DFT results

When tetragonal La3Al2N3 (space group I4/mmm, no. 139) is calculated with DFT (r2SCAN), the formation energy is -1.2 eV/atom.